compound	space group	case	method	remark	result
Cu	#225	Cu-site W at the energy barrier top for 1/6[11-2] shear on (111)	RPBE on r²SCAN geometries	not checked against measurements	segregation energy at the site closest to the fault plane (negative = bound) 0.023 eV; minimum segregation energy among sites near the fault, negative if attractive -0.002 eV
the reaction CH3CH2CH* → CH3CH2C* + H* on N-terminated ε-TaN(10-11)	-	-	rev-vdW-DF2	not checked against measurements	reaction energy E_rxn, non-interacting separate adsorbates -0.72 eV
amorphous Al2O3 with 7.2 OH per 100 Å² of surface	-	bis(tert-butylimido)bis(dimethylamido)molybdenum adsorbed on a full inhibitor layer of ethanol (bound by EtOH + OH* → C2H5O* + H2O; 5.4 per nm²), less one molecule per cell,, 1.11 nm² surface unit cell	ωB97M-V//r²SCAN+rVV10	not checked against measurements; crowded by its periodic images; one patch of a glass that a learned potential made; the slab has a lower form	ΔE_ads for the molecularly adsorbed state (negative = stable) -1.17 eV
clean W(110)	-	reaction CHO2* → CHO* + O* at a full inhibitor layer of HCOOH (bound by HCOOH → CHO2* + ½ H2; 7.4 per nm²), 1.48 nm² surface unit cell	r²SCAN+rVV10	-	q_Bader of the reacting W atom at the transition state 0.41 e; q_Bader of the reacting O atom at the transition state -0.89 e; q_Bader of the reacting C atom at the transition state 0.58 e
Si on Al's site in a stack of amorphous Al2O3 between TiN(001) electrodes with 5.2 more O per nm²	-	2.2 Å from the outermost atomic plane of the electrode at interface 1, coordinated by 1 N and 5 O, 8.6×10¹³ cm⁻²	DFT-PBEsol	one site in one model	Bader charge transfer from defect to electrode, in electrons gained by the electrode 0.31; QTAIM atomic charge of Si 3.17 e
gaseous 2-C5F8	-	name: octafluoro-2-pentyne	ωB97X-D3(BJ)	-	r_min(C–F bond) 1.340 Å; max. C-F bond distance 1.353 Å; shortest C–C bond 1.203 Å; C-C bond length (max.) 1.559 Å
ZnO with 50% cation-site Mg doping in the layered-hexagonal (h-BN-type) phase, layers held planar	-	film constrained in plane to the (0001) net of the wurtzite phase, equibiaxial strain +2%, alloy modeled by one Zn24Mg24O48 SQS	HSE06 on r²SCAN+rVV10 geometries	this method missed its lab check	theoretical electronic band gap (counting any defect levels) 3.87 eV
Lu-doped wurtzite Al0.67Sc0.33N with Lu on 2.08% of cation sites	-	0 GPa, Al31Sc16LuN48 quasirandom supercell, single configuration	r²SCAN+rVV10	-	mean Born effective charge of N, ⊥ c -2.77 e; average Born effective charge of N along the c axis -2.93 e
gaseous ZrF	-	name: zirconium monofluoride	r²SCAN-D4//ωB97X-D3(BJ)	a ground state's spin is unsure	quartet-state electronic energy with respect to the doublet state -0.10 eV
gaseous POCl3	-	name: phosphoryl chloride	r²SCAN-D4//ωB97X-D3(BJ)	not checked against measurements	first vertical ionization energy 11.27 eV; first adiabatic ionization energy 10.83 eV; adiabatic electron affinity 1.85 eV; VDE of the anion 3.50 eV
the gas-phase ion-pair formation e⁻ + V(O)H2 → V(O)H⁺ + H⁻ + e⁻	-	-	r²SCAN-D4//ωB97X-D3(BJ)	not checked against measurements	thermodynamic threshold energy at 0 K 9.99 eV
BuSH adsorbed on bare Ge(100), with buckled dimers (p(2×2))	-	undissociated, 0.78 molecules/nm²	r²SCAN+rVV10	-	closest bonding distance of adsorbate S to surface Ge 2.47 Å; largest S-H bond length change, adsorbed minus free molecule 0.010 Å
amorphous InGaZnO4	-	O atom (bonded to 2 In, 1 Ga and 1 Zn; 3.16 Å from the defect) at interstitial H (charge -1; as H on metal; nearest metals Zn at 1.7 Å, In at 2.1 Å, Zn at 2.9 Å, Ga at 3.0 Å and In at 3.2 Å)	HSE06 on r²SCAN geometries	such values missed their lab check; a learned potential made the glass; usually not the lowest form at this charge; includes a lasting rearrangement of the glass	C_Q(¹⁷O) 3.65 MHz
loss of one H atom from adsorbed CH3OH to the Rh(111) surface, leaving CH3O* and H*, at a CO precoverage of 9.9 per nm²	-	1.01 nm² surface supercell	harmonic transition-state theory on optB88-vdW//rev-vdW-DF2	the same calculation in rev-vdW-DF2 missed its lab check on clean surfaces' barriers; the barrier may be too high, as the path starts above the reactants' lowest state	log10(k_1/s⁻¹), forward step, T = 200 °C 0.3; log10(k_1/s⁻¹), forward step, T = 300 °C 2.4; log10(k_1/s⁻¹), forward step, T = 400 °C 4.0; log10(k_rev/s⁻¹) at 300 °C, per site at unit coverages 5.4; log10 of the reactive uptake coefficient at 300 °C, excluding site blocking by the layer -8.4
clean Ru(0001)	-	Si atom (in C4H11OSi; bonded to O and 2 C, and to 2 Ru of the surface) of reacted SiMe3(OEt) (split into C4H11OSi (on Ru) and CH3 (on Ru)), surface coverage 0.99 nm⁻²	r²SCAN+rVV10	other products may be lower	interatomic distance between bonded Si and O atoms 1.69 Å; d_min(Si–C) 1.88 Å; longest Si–C bond length 1.91 Å; shortest adsorbate–surface Si–Ru distance 2.40 Å; largest Si(adsorbate)–Ru(surface) bond distance 2.89 Å; perpendicular height above the outermost heavy atom of the adsorbate-free substrate 2.3 Å
clean TiN(100)	-	reaction [C6H6N]* + WCl5 → Cl* + [C6H6N]WCl4 at a full inhibitor layer of aniline (bound by aniline → C6H6N* + ½ H2; 4.5 per nm²), 1.78 nm² supercell, gas pressure 10 Pa	transition-state theory on optB88-vdW//r²SCAN+rVV10	not checked against measurements; an inhibitor lifts off the surface, over an unknown barrier; from a constrained structure, not a true saddle; in the adsorbed product the ligand only bridges to the surface; with estimated vibrations	log10 of the reverse rate constant in s⁻¹ at 400 °C 11.1